Simulation summary

AuGeP in R3m by DFT-r2SCAN -> electron effective mass 0.17 m₀